Calculated properties

Q: What does HSE06 give for a pair made of substitutional S and substitutional Sn (S_Ge–Sn_Ge) in diamond-cubic germanium in Fd-3m (energetically preferred configuration in each charge state)?
A: The lowest eigenvalue of the elastic dipole tensor in charge state 0 (positive for lattice expansion) is 0.2 eV, the intermediate eigenvalue of the elastic dipole tensor in charge state 0 (positive for lattice expansion) is 2.5 eV and the elastic dipole tensor, max. principal value (q = 0, > 0 for expansion) is 13.5 eV.

Task: estimate the HSE06 result for a pair made of a Ge substitutional on La and a N substitutional on O (Ge_La–N_O) in hexagonal lanthanum(III) oxide (energetically preferred configuration in each charge state) (remark: the supercell may bias an open shell's anisotropy; not checked against measurements).
Answer: lowest of the three principal elastic dipole components, charge +3, Fermi level pinned to the VBM (positive = lattice dilation) -4.3 eV, median eigenvalue of Pij for q = +3 and EF = Ev (positive = lattice expansion) 4.8 eV and largest elastic dipole eigenvalue at charge +3, Fermi energy at the valence-band maximum (positive if the lattice expands) 8.6 eV